Simulation summary

We ran HISS on substitutional sodium on the hafnium site (Na$_{\mathrm{Hf}}$) in baddeleyite-type hafnium(IV) oxide (net spin 2 μB at charge +1 and 1 μB at charge 0) (remark: the same atoms are lower as another defect; this method missed its lab check) and found that its trap level E$_t$ − E$_v$ (0/+) is 1.11 eV and its trap depth E$_c$ − E$_t$ (0/+) is 5.46 eV. We ran transition-state theory on ωB97M(2)//PBE0-D3(BJ) on the gas-phase reaction ZrCl4 + H2O → ZrCl3(OH) + HCl (remark: not checked against measurements; the barrier from the reactants' complex may be much higher) and found that its log10(k′/s⁻¹), with k′ the pseudo-first-order rate constant at 100 Pa co-reactant and 200 °C is 1.5, its log10(k′/s⁻¹), with k′ the pseudo-first-order rate constant at 100 Pa co-reactant and 300 °C is 1.8 and its log10(k′/s⁻¹), with k′ the pseudo-first-order rate constant at 100 Pa co-reactant and 400 °C is 2.1. When an O atom (bonded to N, and to Si of the surface) of intact adsorbed NO on bare (010) surface of NiSi (space group Pnma, b < a and b < c) (coverage 0.89 per nm²) is calculated with r2SCAN ΔSCF on r2SCAN+rVV10 geometries (remark: its lab check passed, but had no case like this; the thin slab distorts; the surface is metastable, as it has a lower form; at best metastable, as a reacted form is lower), the E$_B$(O 1s) (E$_F$ = 0, calibrated to one experimental line) is 531.06 eV. When adsorbed SiF$_2$CH$_3$ on the Si termination of C49-TiSi$_2$(021) (indexed with a < c < b) is calculated with rev-vdW-DF2 (remark: this method missed its lab check), the ΔE$_f$ [CH$_4$(g)/SiH$_4$(g)/HF(g)/H$_2$(g) reference] is -3.08 eV. When an O atom (bonded to 3 In and 1 Zn; 2.94 Å from the defect) at interstitial H (charge -1; as a hydroxyl; nearest metals In at 2.6 Å, Zn at 2.7 Å, In at 2.7 Å, In at 2.7 Å and In at 2.8 Å) in amorphous In-Ga-Zn-O (In:Ga:Zn = 2:1:2) is calculated with HSE06 on r2SCAN geometries (remark: such values missed their lab check; a learned potential made the glass; it may ionize in a larger cell; metals trap two of the electrons, and in HSE06 such forms are almost never as stable as charge +1; includes a lasting rearrangement of the glass), the oxygen-17 quadrupolar coupling C_Q is 2.24 MHz. When Si substituting for Ni at the coincidence interface of NiAl(110) with bcc Ta(110) (one solute atom per 0.70 nm², matched at 2:3 surface cells, rotated by 0°, Ta strained by 0.1% and 0.1%) is calculated with DFT (PBEsol) (remark: the same calculation in r2SCAN missed its lab check; an idealized interface, with no sites tried inside the Ta; a lower, rearranged form isn't counted; the conductor would break within itself first), the free-surface minus interface segregation energy per solute atom (Rice-Wang, negative = embrittling), with the solute on the Ta fracture surface is -0.26 eV. We ran LC-ωPBE-D3(BJ)/SMD//B3LYP-D4 on the reaction of HF with GaCl$_2$(H$_2$O)–PH$_2$ (model compound for GaP) that cleaves the Ga–P linkage in aqueous solution (3 further explicit waters, etchant at 1 mol/L, a path on which the metal first binds the new group) (remark: this method missed its lab check; the metal has fewer neighbors than in many solids, so may react far more easily than its film; the metal may hold too few waters; ωB97M-V's barriers on metals are below measured ones) and found that its largest free energy barrier at 25 °C measured from the reactants or any preceding minimum is 32.0 kJ/mol and its per-bond log10 TST rate (rate in s⁻¹) for 1 M etchant at T = 25 °C is 7.2. We ran rev-vdW-DF2//r2SCAN+rVV10 on the reaction Cl(g) → Cl(surface) on initially unpassivated, dimerized silicon (100) in the buckled p(2×2) structure, after adsorbing 10.2 chlorine atoms per nm² (1.18 nm² cell) (remark: r2SCAN+rVV10 missed its lab check on metals; a rebuilt layer, which a real surface needn't reach) and found that its cumulative average reaction energy up to this coverage, starting from zero is -3.60 eV. When pseudomorphic nickel on aluminum (100) is calculated with RPBE (remark: the same calculation in r2SCAN+rVV10 missed its lab check on wetting), the formation energy per atom of monolayer 1 relative to the unstrained bulk metal (negative = wetting) is -0.28 eV, the differential formation energy per atom of monolayer 2 (reference: unstrained bulk metal) is 0.38 eV, the differential formation energy per atom of monolayer 3 (reference: unstrained bulk metal) is 0.00 eV, the change in surface energy on adding the first monolayer, relative to the bulk metal is -0.55 J/m^2, the cohesive energy per atom of the first monolayer on the substrate, including film–substrate bonding, vs. free atoms (positive = bound) is 4.42 eV and the overlayer-to-subsurface energy difference per atom, E$_{sub}$ − E$_{surf}$, for the first ML capped by one substrate layer is -0.76 eV. We ran PBE0-D3(BJ)/SMD//B3LYP-D4 on Si(NH$_2$)$_3$(NHBH$_2$) + H$_3$PO$_4$ → BH$_2$(NH$_2$) + Si(NH$_2$)$_3$(OP(O)(OH)$_2$) in aqueous solution (undissociated molecules at 1 mol/L in pure water, no explicit solvent) (remark: checked against only a few measurements) and found that its reaction free energy at 25 °C is -94.7 kJ/mol. When the reaction [C4H10O3P]* + Mo(PhEt)2 → [C4H10O3P]Mo(PhEt)* + PhEt (Mo(PhEt)2 = bis(ethylbenzene)molybdenum) at a full inhibitor layer of butylphosphonic acid (bound by BuPO3H2 + OH* → PC4H10O3* + H2O; 5.4 per nm²) on amorphous Al$_2$O$_3$ with 7.2×10¹⁴ OH/cm² (1.11 nm² cell, gas at 10 Pa) is calculated with transition-state theory on rev-vdW-DF2//r2SCAN+rVV10 (remark: not checked against measurements; from a constrained structure, not a true saddle; one patch of a glass that a learned potential made; the constraint may raise the top; the reference layer relaxed to a lower form; the slab has a lower form; with estimated vibrations), the log10 of the reactive sticking coefficient at 250 °C is -39.8. When potassium adatom on a free-standing trigonal-prismatic (2H) WS$_2$ monolayer is calculated with r2SCAN+rVV10 + spin-orbit coupling (remark: a shallow level, mostly set by the cell's size; depends on the cell's size; such values missed their lab check), the trap level E$_t$ − E$_v$ (0/+) is 1.34 eV, the trap depth E$_c$ − E$_t$ (0/+) is 0.37 eV and the (+1/0) transition level referenced to vacuum is -4.38 eV.